Task: estimate the HSE06+D3(BJ) result for In3Te4 [R-3m] ((0001) in-plane biaxial strain of +1%, no out-of-plane cell relaxation).
Answer: calculated band gap 0.00 eV

Task: estimate the r2SCAN meta-GGA result for In2Si [I4/mcm].
Answer: density 6.241 g/cm³, mean distance to the nearest neighbour 2.909 Å, lattice constant a 7.137 Å, lattice constant c 5.385 Å and mean distance from the Si site to its 2 nearest neighbours 2.692 Å

Task: estimate the DFT (PBEsol) result for HgCu2GeS2Te2 [C2].
Answer: lowest optical phonon at the zone centre (negative if imaginary) 39.54 cm⁻¹

Task: estimate the OFR2 result for Zn5MgS3Se3 [P3m1] (+2.4% biaxial strain parallel to (0001)).
Answer: energy relative to the unstrained cell 10.28 meV/atom and mean in-plane stress, positive in tension 3.170 GPa

Task: estimate the DFT-LDA result for GaCdAsS [R3m].
Answer: volume 23.0 Å³ per atom

Task: estimate the DFT (PBEsol) result for Ge6SiC [P3m1] (-1.5% biaxial strain parallel to (0001)).
Answer: volume 19.2 Å³ per atom

Q: What does rVV10 give for Ta2ZrNbSi2 [I4mm]?
A: The formation energy is -0.50 eV per atom.

Q: What does vdW-DF-C09 give for Ruddlesden–Popper Cd2Cs3Cl7?
A: The volume is 29.7 Å³ per atom.

Q: What does PBEsol0 give for HgMgS2 [R3m] (under 3 GPa)?
A: The calculated smallest direct gap is 2.395 eV.

Task: estimate the r2SCAN meta-GGA result for SnZnNa2Se2S2 [C2].
Answer: highest zone-centre vibration of the computed cell 328.5 cm⁻¹ and energy of mixing from Na2ZnSnS4 and Na2ZnSnSe4 in the I-42m structure 2.047 meV/atom

Task: estimate the PET-OMAD-S (machine-learned potential) result for Bi2In4Sr [C2/m].
Answer: shear modulus (Hill average) 13.92 GPa, Young's modulus (Hill average) 36.82 GPa, Poisson's ratio (Hill average) 0.323, longitudinal speed of sound in a polycrystal 2.574 km/s, transverse speed of sound in a polycrystal 1.317 km/s and elastic Debye temperature 143.8 K

Task: estimate the r²SCAN+rVV10 result for Hf2ZrSSe5 [P3m1].
Answer: calculated band gap 0.64 eV

Task: estimate the DFT-LDA result for PbV2 [I4/mmm].
Answer: bulk modulus 153 GPa

Task: estimate the HSE06 hybrid DFT result for Zr6MoTi2N3 [C2/m] (-3% [010] uniaxial strain, lateral dimensions fixed).
Answer: density of states within about 0.4 eV of the Fermi level 0.507 states/eV per atom, energy relative to the unstrained cell 9.935 meV/atom and uniaxial stress, positive in tension -6.267 GPa

Q: What does LDA (VWN) give for Zn2Ni3Ba [P6/mmm]?
A: The density of states within about 0.2 eV of the Fermi level is 0.422 states/eV per atom.

Task: estimate the MS2 result for PbGeSi4 [P3m1] (remark: doubtful: it includes the strain energy of another functional's geometry).
Answer: formation energy 0.28 eV per atom